Simulation summary

* MoReS2Te2 in Imm2, neutral Te interstitial, 24-atom cell, from the pure elements: TPSS (remark: doubtful: it includes the strain energy of another functional's geometry) defect formation energy 3.59 eV
* AuAg in R-3m, neutral silver-on-gold antisite, 32-atom cell, Ag-rich: PBE (remark: doubtful) defect formation energy -0.10 eV
* SrHfSb2 in R-3m, neutral hafnium monovacancy, 28-atom cell, from the pure elements: r²SCAN defect formation energy 3.67 eV
* SrSiO3 in Pm-3m, neutral O vacancy, 40-atom cell, from the pure elements: PBEsol defect formation energy 5.94 eV
* Cu4SbAs in P4mm, neutral antimony monovacancy, 24-atom cell, from the pure elements: PBEsol (remark: doubtful) defect formation energy 1.73 eV
* SrPbTi2O6 in Pmm2, neutral titanium monovacancy, 30-atom cell, from the pure elements: SCAN (remark: doubtful: it includes the strain energy of another functional's geometry) defect formation energy 14.31 eV
* Sn3SiO8 in C2/m, neutral oxygen monovacancy (next to 1 Si), 36-atom cell, from the pure elements: MACE-MPA-0 (machine-learned potential) defect formation energy 4.23 eV
* Ge2PbC3 in P3m1, neutral germanium monovacancy (site 2 of 2), 24-atom cell, from the pure elements: r²SCAN defect formation energy 3.87 eV